First-principles data

Task: estimate the rev-vdW-DF2 result for NH₂* on Al/Ir-terminated IrAl(110) (A = 1.02 nm²) (remark: not checked against measurements).
Answer: ΔE_f per adsorbate at 1.0 nm^-2 vs. NH₃(g) and H₂(g), mean -0.53 eV, ΔE_f per adsorbate at 3.9 nm^-2 vs. NH₃(g) and H₂(g), mean -0.52 eV, ΔE_f per adsorbate at 5.9 nm^-2 vs. NH₃(g) and H₂(g), mean -0.48 eV, ΔE_f per adsorbate at 7.8 nm^-2 vs. NH₃(g) and H₂(g), mean -0.47 eV and ΔE_f per adsorbate at 8.8 nm^-2 vs. NH₃(g) and H₂(g), mean -0.33 eV

Task: estimate the r²SCAN result for Ir on Ta's site in amorphous Ta36Si14N50 (mean over sites) (remark: not checked against measurements; a learned potential made the glass; some hops end in hardly any well; some hops differ from the host atom's; only 1 site gave a value; sites were chosen for an easy hop of the host's atom).
Answer: difference in vacancy-mediated diffusion activation energy from Ta self-diffusion, taken as barrier difference less vacancy binding energy 0.84 eV

Task: estimate the optB88-vdW//rev-vdW-DF2 result for SiH₂Cl₂* dissociation to SiHCl₂* and H* on the Co/Si-terminated CoSi(100) surface at a preadsorbed Co coverage of 20.5 nm⁻² (A = 1.17 nm²) (remark: the same calculation in rev-vdW-DF2 missed its lab check on clean surfaces' barriers; the saddle is mainly another motion than the bond's breaking; further bonds break past the saddle).
Answer: E_a,app (from the gas-phase reactant) -0.65 eV

Task: estimate the PBE0-D3(BJ)//ωB97X-D3(BJ) result for ion-pair production in the gas phase (e + GeClI₃ → GeI₃⁺ + Cl⁻ + e) (remark: not checked against measurements).
Answer: reaction threshold energy from thermochemistry at 0 K 7.54 eV

Task: estimate the HSE06-D3(BJ)//r2SCAN+rVV10 result for the reaction Zn* + F* + SiBr4(g) → ZnBr* + SiFBr3(g) at a top Zn atom (originally bonded to 4 F and 1 O) on fluorinated wurtzite ZnO(10-10), with 11.9 F per nm² (1.34 nm² cell) (remark: not checked against measurements; the surface is metastable, as it has a lower form).
Answer: reaction energy of the ligand's uptake -1.34 eV

Q: What does a collision-limit estimate on ωB97M(2)//PBE0-D3(BJ) give for the gas-phase reaction Ga(CF3)Cl2 → Ga(CF3)Cl + Cl (remark: not checked against measurements)?
A: The log10(k∞,max/s⁻¹) at 200 °C is -28.9, the log10(k∞,max/s⁻¹) at 300 °C is -20.9 and the log10(k∞,max/s⁻¹) at 400 °C is -15.4.

Task: estimate the PBEsol on HSE06 geometries result for Mg on Ga's site in beta-Ga2O3 [C2/m] (charge +1, spin 1, on the Ga site with 6 O at a mean 2.00 Å, about C1 symmetry, nucleus: Ga with 4 O at 1.81 to 1.90 Å, 3.34 Å from the atom with the most spin).
Answer: spin density integrated over the atom's Voronoi cell -0.003 electrons

Q: What does r2SCAN-D4//PBE0-D3(BJ) give for the gas-phase reaction [AgCl]2 → 2 AgCl (remark: not checked against measurements)?
A: The 298 K dissociation enthalpy is 184.5 kJ/mol.

Task: estimate the RPBE//rev-vdW-DF2 result for CF₃C(O)CO(ads) on Rh(211) (remark: the same calculation in rev-vdW-DF2 missed its lab check).
Answer: formation energy referenced to gas-phase H₂O, CH₄, HF and H₂ 7.17 eV

Task: estimate the r²SCAN result for an Al dopant on a La site (AlLa) in A-type lanthanum(III) oxide (charge 0, C3 but nearly C3v symmetry, local vibrational mode: the 2nd highest of 3, mostly of atoms other than the defect's Al) (remark: its lab check passed, but had no case like this).
Answer: harmonic frequency ω 661 cm⁻¹ and harmonic vibrational frequency with ¹⁸O substituted for ¹⁶O at an O site 1.81 Å from the defect Al atom 648 cm⁻¹

Q: What does scalar-relativistic r2SCAN give for the indium–rhenium neutral-atom pair in isolation (lowest-energy state found, with respect to the isolated atoms) (remark: not checked against measurements)?
A: The energy relative to the separated atoms at R = 0.4 Å is 8130.4 eV, the energy relative to the separated atoms at R = 0.45 Å is 5616.2 eV, the energy relative to the separated atoms at R = 0.5 Å is 3996.7 eV, the energy relative to the separated atoms at R = 0.6 Å is 2178.5 eV, the energy relative to the separated atoms at R = 0.7 Å is 1248.0 eV and the energy relative to the separated atoms at R = 0.8 Å is 731.4 eV.

Q: What does r2SCAN + defect scattering theory give for a B dopant on a Si site (BSi) in moly disilicide (MoSi₂) [I4/mmm] (remark: not checked against measurements; only the initial slope, as a whole at.% may add far less; may not be converged with the cell's size)?
A: The Δρ_0,avg/c in the dilute limit is 15.7 μΩ cm per at.%, the residual resistivity increase per at.% of defects along [100], dilute limit is 18.4 μΩ cm per at.% and the c-axis residual resistivity per atomic percent in the dilute limit is 10.2 μΩ cm per at.%.

Q: What does r2SCAN on r2SCAN+rVV10 geometries give for a (2̄01) slab in vacuum with 4 cation layers cleaved from bulk θ-Al₂O₃ (space group C2/m) (indexed with a = 11.8 Å, b = 2.9 Å, c = 5.6 Å, no adsorbates) (remark: not checked against measurements; the film left that phase as it relaxed, and what it became depends on the search)?
A: The slab energy in excess of the bulk crystal divided by the total area of both surfaces is 1.463 J/m^2, the energy relative to the bulk α (corundum, R-3c) phase is 523.9 meV per cation and the abs. face-to-face vacuum-level offset is 0.00 eV.

Q: What does r2SCAN+rVV10 give for polar Pca2₁ Hf₀.₅Zr₀.₅O₂ containing Mn on 3.12% of cation sites together with compensating O-site vacancies on 1.56% of O sites (zero stress, one Zr₁₆Hf₁₅MnO₆₃ SQS supercell, coherent switching path through the t-phase) (remark: not checked against measurements)?
A: The switching barrier E_b is 50.2 meV per formula unit, the energy of the switched state referenced to the as-built state, dopants staying on the same sites is 11.7 meV per formula unit and the spontaneous polarization P_s (half the switched charge along c) is 49.8 μC/cm².

Task: estimate the HSE06 ΔSCF on r2SCAN+rVV10 geometries result for a surface O atom (bonded to C and Si; 1.3 Å below the surface's top heavy atom; one of 4 alike) of α-cristobalite SiO2(101) with 4.9 OCH3 per nm² (remark: its lab check passed, but had no case like this).
Answer: E_B(O 1s) (E_vac = 0, calibrated to one experimental line) 537.08 eV and binding energy offset of the oxygen 1s photoemission peak from the substrate's own peak 0.28 eV

Task: estimate the HSE06 on r2SCAN geometries result for a Zn atom (bonded to 5 O; to 4 O without the defect; 2.73 Å from the defect) at interstitial H (charge +1; as a hydroxyl; nearest metals Zn at 2.5 Å, In at 2.7 Å, Zn at 2.7 Å, In at 2.8 Å and Zn at 2.8 Å) in amorphous In-Ga-Zn-O (In:Ga:Zn = 3:1:1) (remark: such values missed their lab check; a learned potential made the glass).
Answer: ⁶⁷Zn C_Q 7.4 MHz